PBEsol gives HgSnBi2 in R3m a N(E) within ~0.2 eV of E_F of 0.249 states/eV per atom and an average electron speed at the Fermi level of 5.642 10⁵ m/s.
PBEsol predicts that N2SnZn in R3m, no. 160 (at 3 GPa) has a volume strain ε_V of -2.004 %.
PBEsol predicts that Cd3MgO8Sn2 in Pm, no. 6 (+2% biaxial strain in the (100) plane) has a mean in-plane stress σ_∥ (positive = tensile) of 4.361 GPa.
PET-OMat-S+D3(BJ) (machine-learned potential) gives In2Te5 in I4/m, no. 87 (remark: without LO-TO splitting) a highest phonon wavenumber at q = 0 (without LO–TO splitting) of 187 cm⁻¹.
MACE-MPA-0 (machine-learned potential) gives Al3As7Ga4 in Cm, no. 8 (Cm order with 48% unlike pairs) a formation energy per atom of -0.4 eV atom⁻¹.
PBE gives Bi2GeI2Sb2 in R-3m, no. 166 (remark: doubtful: it includes the strain energy of another functional's geometry) a formation energy per atom of -0.2 eV atom⁻¹.
LDA predicts that CuFeI4 in Cm, no. 8 (-4.5% biaxial strain in the (001) plane) has a N(E) within ~0.2 eV of E_F of 1.067 states/eV per atom, an electron spin polarization in an energy window around E_F of -32.59 % and a largest on-site spin moment of 3.184 μ_B.
PET-OMat-S (machine-learned potential) predicts that CdHgSeTe in P222_1, no. 17 has a mean atomic volume of 33 Å³/atom.
PET-OMat-S (machine-learned potential) gives CoNiSi2 in P4/mmm (-2.4% biaxial strain in the (100) plane) a mean atomic volume of 11 Å³/atom.
AM05 predicts that Au2TlY in Fm-3m, no. 225 (remark: without LO-TO splitting) has a highest phonon wavenumber at q = 0 (without LO–TO splitting) of 142 cm⁻¹.
PBEsol predicts that eta-AuSn4 in Ccce, no. 68 (-2.25% biaxial strain in the (001) plane) (remark: doubtful) has an energy relative to the unstrained structure of 9.460 meV atom⁻¹.
vdW-DF-cx gives ZrO2 in P42/nmc (+2% biaxial strain in the (001) plane) an energy relative to the unstrained structure of 14.94 meV atom⁻¹ and a mean in-plane stress σ_∥ (positive = tensile) of 10.47 GPa.
PBEsol gives AuCl6Cs2Sb in P4/mmm, no. 123 an a-axis lattice constant of 5.224 Å, a lattice parameter c of 11.08 Å, a mass density of 4.380 g cm⁻³ and an avg. NN distance r_NN of 2.797 Å.
r2SCAN+rVV10 predicts that Bi8Te9 in R-3m, no. 166 (+2.25% uniaxial strain along [11-20], other dimensions held) has a calculated band gap of 0.0 eV.
HSE06@PBE predicts that BaCl2 in P-3m1, no. 164 has a calculated minimum direct energy gap of 6.324 eV.
PBE predicts that AlB6Sb7 in Cm, no. 8 (-1.2% uniaxial strain along [100]) has a mean atomic volume of 20 Å³/atom.